Computed values

compound; space group; functional; remark; result
sulvanite-type Cu₃NbSe₄; -; DFT-r2SCAN; signs depend on the cell's orientation; piezoelectric stress coefficient (e14) -0.11 C/m²
Ag₂Nb₄O₁₁; Cc, #9; DFT-r2SCAN; signs depend on the cell's orientation; "piezoelectric stress coefficient (e11) 0.86 C/m²; piezoelectric stress coefficient (e12) -0.11 C/m²; piezoelectric stress coefficient (e13) -0.14 C/m²; piezoelectric stress coefficient (e15) 1.46 C/m²; piezoelectric stress coefficient (e24) 6.79 C/m²; piezoelectric stress coefficient (e26) -2.56 C/m²"
EuSnF₇; P2₁, #4; r²SCAN and HSE06; signs depend on the cell's orientation; "piezoelectric stress coefficient (e14) -0.03 C/m²; piezoelectric stress coefficient (e16) 0.15 C/m²; piezoelectric stress coefficient (e21) 0.30 C/m²; piezoelectric stress coefficient (e22) 0.30 C/m²; piezoelectric stress coefficient (e23) 0.10 C/m²; piezoelectric stress coefficient (e25) -0.01 C/m²"
Cu₂InAlSeS₃; P1, #1; DFT-r2SCAN; signs depend on the cell's orientation; "piezoelectric stress coefficient (e21) -0.06 C/m²; piezoelectric stress coefficient (e22) -0.04 C/m²; piezoelectric stress coefficient (e23) -0.03 C/m²; piezoelectric stress coefficient (e24) 0.00 C/m²; piezoelectric stress coefficient (e25) 0.18 C/m²; piezoelectric stress coefficient (e26) 0.01 C/m²"
Cd2Ge2As3P; C2; r²SCAN+rVV10 and r²SCAN; signs depend on the cell's orientation; "piezoelectric stress coefficient (e14) 0.13 C/m²; piezoelectric stress coefficient (e16) 0.00 C/m²; piezoelectric stress coefficient (e21) 0.07 C/m²; piezoelectric stress coefficient (e22) -0.02 C/m²; piezoelectric stress coefficient (e23) -0.15 C/m²; piezoelectric stress coefficient (e25) -0.04 C/m²"
half-Heusler TiNiSn; F4̄3m, #216; DFT-r2SCAN; signs depend on the cell's orientation; piezoelectric stress coefficient (e14) -0.76 C/m²
SrZnOS; P6₃mc, #186; DFT-r2SCAN; signs depend on the cell's orientation; "piezoelectric stress coefficient (e15) 0.43 C/m²; piezoelectric stress coefficient (e31) 0.43 C/m²; piezoelectric stress coefficient (e33) -0.35 C/m²"
MnScF₇; P2₁, #4; r²SCAN+U and HSE06; signs depend on the cell's orientation; "piezoelectric stress coefficient (e34) -0.05 C/m²; piezoelectric stress coefficient (e36) -0.17 C/m²"
Tl3V5O14; P31m; DFT-r2SCAN; signs depend on the cell's orientation; "piezoelectric stress coefficient (e11) -0.22 C/m²; piezoelectric stress coefficient (e15) 0.67 C/m²; piezoelectric stress coefficient (e31) 0.35 C/m²; piezoelectric stress coefficient (e33) 0.37 C/m²"
CdBeSe₂; Pmn2₁, #31; DFT-r2SCAN; signs depend on the cell's orientation; "piezoelectric stress coefficient (e15) 0.01 C/m²; piezoelectric stress coefficient (e24) 0.13 C/m²; piezoelectric stress coefficient (e31) -0.04 C/m²; piezoelectric stress coefficient (e32) -0.02 C/m²; piezoelectric stress coefficient (e33) -0.11 C/m²"
Mg₂ZnWN₄; I4̄2m, #121; DFT-r2SCAN; signs depend on the cell's orientation; "piezoelectric stress coefficient (e14) -0.40 C/m²; piezoelectric stress coefficient (e36) -0.32 C/m²"
Se₂S; P1, #1; r²SCAN+rVV10 and r²SCAN; signs depend on the cell's orientation; "piezoelectric stress coefficient (e31) 0.00 C/m²; piezoelectric stress coefficient (e32) 0.00 C/m²; piezoelectric stress coefficient (e33) -0.01 C/m²; piezoelectric stress coefficient (e34) -0.01 C/m²; piezoelectric stress coefficient (e35) -0.03 C/m²; piezoelectric stress coefficient (e36) 0.01 C/m²"
CdBe4Te5; I-4m2; r²SCAN+rVV10 and r²SCAN; signs depend on the cell's orientation; "piezoelectric stress coefficient (e15) 0.07 C/m²; piezoelectric stress coefficient (e31) 0.13 C/m²"
Si₃As₄; P4̄3m, #215; DFT-r2SCAN; signs depend on the cell's orientation; piezoelectric stress coefficient (e14) 0.23 C/m²
Cu2CdSiSe4; Pmn21; DFT-r2SCAN; signs depend on the cell's orientation; "piezoelectric stress coefficient (e15) 0.09 C/m²; piezoelectric stress coefficient (e24) 0.06 C/m²; piezoelectric stress coefficient (e31) 0.12 C/m²; piezoelectric stress coefficient (e32) 0.14 C/m²; piezoelectric stress coefficient (e33) -0.21 C/m²"
ZnMnGa₄Se₈; C2, #5; r²SCAN+rVV10 and PBEsol+U; signs depend on the cell's orientation; "piezoelectric stress coefficient (e14) 0.02 C/m²; piezoelectric stress coefficient (e16) 0.07 C/m²; piezoelectric stress coefficient (e21) 0.11 C/m²; piezoelectric stress coefficient (e22) 0.00 C/m²; piezoelectric stress coefficient (e23) -0.11 C/m²; piezoelectric stress coefficient (e25) 0.00 C/m²"
stannite Cu₂MgSnS₄; -; DFT-r2SCAN; signs depend on the cell's orientation; "piezoelectric stress coefficient (e14) -0.28 C/m²; piezoelectric stress coefficient (e36) -0.15 C/m²"
Zn₂V₃O₈; P1, #1; r²SCAN+U and HSE06; signs depend on the cell's orientation; "piezoelectric stress coefficient (e11) -2.29 C/m²; piezoelectric stress coefficient (e12) -0.59 C/m²; piezoelectric stress coefficient (e13) -0.65 C/m²; piezoelectric stress coefficient (e14) 0.19 C/m²; piezoelectric stress coefficient (e15) 0.75 C/m²; piezoelectric stress coefficient (e16) 0.21 C/m²"
FeGa₂Se₄; P4̄2m, #111; r²SCAN and PBEsol+U; signs depend on the cell's orientation; "piezoelectric stress coefficient (e14) 0.02 C/m²; piezoelectric stress coefficient (e36) -0.11 C/m²"
MgCdZn₂S₄; I4̄2m, #121; DFT-r2SCAN; signs depend on the cell's orientation; "piezoelectric stress coefficient (e14) 0.26 C/m²; piezoelectric stress coefficient (e36) 0.18 C/m²"
Ca2BeSi2O7; P-421m; DFT-r2SCAN; signs depend on the cell's orientation; "piezoelectric stress coefficient (e14) 0.50 C/m²; piezoelectric stress coefficient (e36) 0.11 C/m²"
Zr₂Se₃S₃; Pm, #6; r²SCAN+rVV10 and r²SCAN; signs depend on the cell's orientation; "piezoelectric stress coefficient (e11) 0.18 C/m²; piezoelectric stress coefficient (e12) 0.03 C/m²; piezoelectric stress coefficient (e13) 0.00 C/m²; piezoelectric stress coefficient (e15) 0.01 C/m²; piezoelectric stress coefficient (e24) 0.04 C/m²; piezoelectric stress coefficient (e26) 0.00 C/m²"
Cu₂GaAlTe₄; I4̄, #82; r²SCAN+rVV10 and r²SCAN; signs depend on the cell's orientation; "piezoelectric stress coefficient (e14) -0.06 C/m²; piezoelectric stress coefficient (e15) 0.02 C/m²; piezoelectric stress coefficient (e31) 0.01 C/m²; piezoelectric stress coefficient (e36) -0.05 C/m²"
AgPtAsS2; Cmc21; DFT-r2SCAN; signs depend on the cell's orientation; "piezoelectric stress coefficient (e15) 0.24 C/m²; piezoelectric stress coefficient (e24) 0.24 C/m²; piezoelectric stress coefficient (e31) 0.38 C/m²; piezoelectric stress coefficient (e32) -0.03 C/m²; piezoelectric stress coefficient (e33) -0.52 C/m²"
NaH₂PO₄·H₂O; Pna2₁, #33; DFT-r2SCAN; signs depend on the cell's orientation; "piezoelectric stress coefficient (e15) -0.01 C/m²; piezoelectric stress coefficient (e24) -0.07 C/m²; piezoelectric stress coefficient (e31) -0.01 C/m²; piezoelectric stress coefficient (e32) -0.11 C/m²; piezoelectric stress coefficient (e33) -0.17 C/m²"
Ho₃CuSiS₇; P6₃, #173; DFT-r2SCAN; signs depend on the cell's orientation; "piezoelectric stress coefficient (e14) -0.08 C/m²; piezoelectric stress coefficient (e15) -0.31 C/m²; piezoelectric stress coefficient (e31) -0.42 C/m²; piezoelectric stress coefficient (e33) 1.65 C/m²"
SrAg2SnSe3S; P1; r²SCAN+rVV10 and r²SCAN; signs depend on the cell's orientation; "piezoelectric stress coefficient (e21) 0.02 C/m²; piezoelectric stress coefficient (e22) -0.09 C/m²; piezoelectric stress coefficient (e23) -0.05 C/m²; piezoelectric stress coefficient (e24) 0.08 C/m²; piezoelectric stress coefficient (e25) -0.09 C/m²; piezoelectric stress coefficient (e26) 0.02 C/m²"
AgMg₂WO₆; P1, #1; r²SCAN and HSE06; signs depend on the cell's orientation; "piezoelectric stress coefficient (e11) 0.20 C/m²; piezoelectric stress coefficient (e12) 0.36 C/m²; piezoelectric stress coefficient (e13) 0.23 C/m²; piezoelectric stress coefficient (e14) -0.73 C/m²; piezoelectric stress coefficient (e15) -0.11 C/m²; piezoelectric stress coefficient (e16) 0.09 C/m²"
Bi₃InTe₆; R3m, #160; r²SCAN+rVV10 and r²SCAN; signs depend on the cell's orientation; "piezoelectric stress coefficient (e15) -1.92 C/m²; piezoelectric stress coefficient (e22) 2.17 C/m²; piezoelectric stress coefficient (e31) -0.21 C/m²; piezoelectric stress coefficient (e33) -0.23 C/m²"
ZnIn₂TiO₆; R3, #146; DFT-r2SCAN; signs depend on the cell's orientation; "piezoelectric stress coefficient (e11) -0.61 C/m²; piezoelectric stress coefficient (e14) 0.48 C/m²; piezoelectric stress coefficient (e15) 1.02 C/m²; piezoelectric stress coefficient (e22) 0.33 C/m²; piezoelectric stress coefficient (e31) 2.70 C/m²; piezoelectric stress coefficient (e33) 3.81 C/m²"
cubic Na₃SbSe₄; -; r²SCAN+rVV10 and r²SCAN; signs depend on the cell's orientation; piezoelectric stress coefficient (e14) -0.75 C/m²
LaHfF₇; P2₁, #4; DFT-r2SCAN; signs depend on the cell's orientation; "piezoelectric stress coefficient (e14) 0.03 C/m²; piezoelectric stress coefficient (e16) -0.16 C/m²; piezoelectric stress coefficient (e21) -0.14 C/m²; piezoelectric stress coefficient (e22) -0.25 C/m²; piezoelectric stress coefficient (e23) -0.09 C/m²; piezoelectric stress coefficient (e25) 0.01 C/m²"